{"formula": "trigonal Ba5Co5O14", "sg": "P-3m1", "xc": "PBEsol", "shear modulus (Hill average) [GPa]": 51.34, "Young's modulus (Hill average) [GPa]": 134.2, "elastic constant C11 [GPa]": 190.8, "elastic constant C12 [GPa]": 75.82, "elastic constant C13 [GPa]": 72.41}
{"formula": "hexagonal Hf6HgPb2", "sg": "P-62m", "xc": "PET-OMAD-S (machine-learned potential)", "remark": "doubtful: it relaxed to a cell whose proportions differ from the given one's by over 8%", "shear modulus (Hill average) [GPa]": 31.22, "Young's modulus (Hill average) [GPa]": 85.62, "elastic constant C11 [GPa]": 166.8, "elastic constant C12 [GPa]": 87.22, "elastic constant C13 [GPa]": 107.3, "elastic constant C33 [GPa]": 105.7}
{"formula": "trigonal Fr2KI3", "sg": "P-3m1", "xc": "PBEsol", "shear modulus (Hill average) [GPa]": 4.64, "Young's modulus (Hill average) [GPa]": 12.14, "elastic constant C11 [GPa]": 15.95, "elastic constant C12 [GPa]": 5.97, "elastic constant C13 [GPa]": 9.18, "elastic constant C33 [GPa]": 14.22}
{"formula": "rhombohedral CoNiCu2", "sg": "R-3m", "xc": "EAM (force field)", "shear modulus (Hill average) [GPa]": 67.99, "Young's modulus (Hill average) [GPa]": 175.8, "elastic constant C11 [GPa]": 260.1, "elastic constant C12 [GPa]": 97.98, "elastic constant C13 [GPa]": 72.32, "elastic constant C33 [GPa]": 268.7}
{"formula": "hexagonal MgGdAg", "sg": "P-62m", "xc": "SevenNet-0 (machine-learned potential)", "remark": "not the ground state", "shear modulus (Hill average) [GPa]": 11.75, "Young's modulus (Hill average) [GPa]": 32.82, "elastic constant C11 [GPa]": 70.37, "elastic constant C12 [GPa]": 40.06, "elastic constant C13 [GPa]": 50.35, "elastic constant C33 [GPa]": 54.84}
{"formula": "orthorhombic CoPSe (cobalt phosphoselenide)", "sg": "Pbca", "xc": "PBEsol", "shear modulus (Hill average) [GPa]": 113.5, "Young's modulus (Hill average) [GPa]": 273.5, "Poisson's ratio (Hill average)": 0.205, "longitudinal speed of sound in a polycrystal [km/s]": 6.825, "transverse speed of sound in a polycrystal [km/s]": 4.159, "elastic Debye temperature [K]": 564.2}
{"formula": "monoclinic InGa3AlP4Sb", "sg": "Pm", "xc": "MACE-MPA-0+D3(BJ) (machine-learned potential)", "shear modulus (Hill average) [GPa]": 33.81, "Young's modulus (Hill average) [GPa]": 88.51, "highest zone-centre vibration of the computed cell [cm⁻¹]": 430.6, "energy of mixing from In4AlP4Sb and Ga4AlP4Sb in the R3m structure [meV/atom]": -0.580, "Poisson's ratio (Hill average)": 0.309, "Vickers hardness (empirical estimate) [GPa]": 5.105}
{"formula": "Al2Mo4W", "sg": "R3m", "xc": "PET-OMat-S (machine-learned potential)", "shear modulus (Hill average) [GPa]": 74.74, "Young's modulus (Hill average) [GPa]": 198.6, "highest zone-centre vibration of the computed cell [cm⁻¹]": 316.4, "energy of mixing from Al2W5 and Al2Mo5 in the R-3m structure [meV/atom]": -16.73, "Poisson's ratio (Hill average)": 0.328, "longitudinal speed of sound in a polycrystal [km/s]": 5.573}
{"formula": "Zr4Ta2Si5", "sg": "C2/m", "xc": "MACE-MPA-0 (machine-learned potential)", "shear modulus (Hill average) [GPa]": 55.54, "Young's modulus (Hill average) [GPa]": 140.3, "highest zone-centre vibration of the computed cell [cm⁻¹]": 392.9, "Poisson's ratio (Hill average)": 0.263, "longitudinal speed of sound in a polycrystal [km/s]": 5.062, "transverse speed of sound in a polycrystal [km/s]": 2.869}
{"formula": "tetragonal Y3ZnGa2", "sg": "P4/mmm", "xc": "SevenNet-l3i5 (machine-learned potential)", "shear modulus (Hill average) [GPa]": 17.82, "Young's modulus (Hill average) [GPa]": 48.91, "elastic constant C11 [GPa]": 77.54, "elastic constant C12 [GPa]": 56.88, "elastic constant C13 [GPa]": 56.50, "elastic constant C33 [GPa]": 78.93}
{"formula": "orthorhombic Sc8TaSbS4", "sg": "Amm2", "xc": "PET-MAD-S 1.6 (machine-learned potential)", "shear modulus (Hill average) [GPa]": 43.47, "Young's modulus (Hill average) [GPa]": 109.7, "highest zone-centre vibration of the computed cell [cm⁻¹]": 348.2, "Poisson's ratio (Hill average)": 0.262, "longitudinal speed of sound in a polycrystal [km/s]": 5.454, "transverse speed of sound in a polycrystal [km/s]": 3.099}
{"formula": "monoclinic HfZr2O", "sg": "C2", "xc": "MACE-MPA-0 (machine-learned potential)", "shear modulus (Hill average) [GPa]": 65.40, "Young's modulus (Hill average) [GPa]": 172.2, "highest zone-centre vibration of the computed cell [cm⁻¹]": 393.3, "energy of mixing from Zr3O and Hf3O in the P6322 structure [meV/atom]": 3.652, "Poisson's ratio (Hill average)": 0.317, "longitudinal speed of sound in a polycrystal [km/s]": 5.278}
{"formula": "triclinic Cs3RbLi4Si2O8", "sg": "P1", "xc": "SevenNet-0+D3(BJ) (machine-learned potential)", "shear modulus (Hill average) [GPa]": 22.44, "Young's modulus (Hill average) [GPa]": 57.56, "highest zone-centre vibration of the computed cell [cm⁻¹]": 931.4, "energy of mixing from Rb2Li2SiO4 and Cs2Li2SiO4 in the P-1 structure [meV/atom]": -0.174, "Poisson's ratio (Hill average)": 0.283, "longitudinal speed of sound in a polycrystal [km/s]": 4.220}
{"formula": "BeCuGaSe3", "sg": "Cm", "xc": "PET-OMAD-S+D3(BJ) (machine-learned potential)", "shear modulus (Hill average) [GPa]": 34.33, "Young's modulus (Hill average) [GPa]": 89.46, "Poisson's ratio (Hill average)": 0.303, "longitudinal speed of sound in a polycrystal [km/s]": 4.709, "transverse speed of sound in a polycrystal [km/s]": 2.503, "elastic Debye temperature [K]": 311.2}
{"formula": "ZrTa2Si2", "sg": "P4/mbm", "xc": "MACE-MPA-0 (machine-learned potential)", "shear modulus (Hill average) [GPa]": 109.9, "Young's modulus (Hill average) [GPa]": 269.2, "elastic constant C11 [GPa]": 291.7, "elastic constant C12 [GPa]": 68.34, "elastic constant C13 [GPa]": 116.1, "elastic constant C33 [GPa]": 286.9}
{"formula": "orthorhombic BaPdS2", "sg": "Cmcm", "xc": "r2SCAN", "shear modulus (Hill average) [GPa]": 18.94, "Young's modulus (Hill average) [GPa]": 49.93, "Poisson's ratio (Hill average)": 0.318, "longitudinal speed of sound in a polycrystal [km/s]": 3.785, "transverse speed of sound in a polycrystal [km/s]": 1.956, "elastic Debye temperature [K]": 220.6}
{"formula": "K3H2F", "sg": "P-3m1", "xc": "HISS", "shear modulus (Hill average) [GPa]": 13.58, "Young's modulus (Hill average) [GPa]": 33.14, "elastic constant C11 [GPa]": 37.43, "elastic constant C12 [GPa]": 10.19, "elastic constant C13 [GPa]": 11.65, "elastic constant C33 [GPa]": 35.69}
{"formula": "Hf4MoPd", "sg": "P4/mmm", "xc": "MACE-MPA-0 (machine-learned potential)", "shear modulus (Hill average) [GPa]": 41.41, "Young's modulus (Hill average) [GPa]": 112.5, "elastic constant C11 [GPa]": 177.6, "elastic constant C12 [GPa]": 93.85, "elastic constant C13 [GPa]": 116.1, "elastic constant C33 [GPa]": 192.3}
{"formula": "tetragonal YRuSi", "sg": "P4/nmm", "xc": "PET-OMAD-S (machine-learned potential)", "shear modulus (Hill average) [GPa]": 53.37, "Young's modulus (Hill average) [GPa]": 136.4, "elastic constant C11 [GPa]": 185.8, "elastic constant C12 [GPa]": 74.58, "elastic constant C13 [GPa]": 68.41, "elastic constant C33 [GPa]": 138.8}
{"formula": "trigonal Pb2CdI6", "sg": "P-31m", "xc": "PET-OMAD-S+D3(BJ) (machine-learned potential)", "shear modulus (Hill average) [GPa]": 7.68, "Young's modulus (Hill average) [GPa]": 20.29, "elastic constant C11 [GPa]": 30.99, "elastic constant C12 [GPa]": 11.83, "elastic constant C13 [GPa]": 13.86, "elastic constant C33 [GPa]": 28.34}
{"formula": "monoclinic GaGeSe", "sg": "C2/m", "xc": "rVV10", "shear modulus (Hill average) [GPa]": 20.60, "Young's modulus (Hill average) [GPa]": 52.09, "Poisson's ratio (Hill average)": 0.264}
{"formula": "monoclinic Hf3TiS2Se6", "sg": "C2", "xc": "PET-OMAD-S+D3(BJ) (machine-learned potential)", "shear modulus (Hill average) [GPa]": 33.70, "Young's modulus (Hill average) [GPa]": 80.99, "Poisson's ratio (Hill average)": 0.201}
{"formula": "hexagonal Sc3Au2CuZn3", "sg": "P-62m", "xc": "PET-OMat-S (machine-learned potential)", "remark": "doubtful: it relaxed to a cell whose proportions differ from the given one's by over 8%", "shear modulus (Hill average) [GPa]": 36.02, "Young's modulus (Hill average) [GPa]": 95.63, "elastic constant C11 [GPa]": 141.5, "elastic constant C12 [GPa]": 71.42, "elastic constant C13 [GPa]": 78.08, "elastic constant C33 [GPa]": 103.2}
{"formula": "Mg2GeSi2O8", "sg": "C2/m", "xc": "SevenNet-l3i5 (machine-learned potential)", "shear modulus (Hill average) [GPa]": 69.83, "Young's modulus (Hill average) [GPa]": 172.1, "highest zone-centre vibration of the computed cell [cm⁻¹]": 1005, "Poisson's ratio (Hill average)": 0.232, "longitudinal speed of sound in a polycrystal [km/s]": 7.457, "transverse speed of sound in a polycrystal [km/s]": 4.403}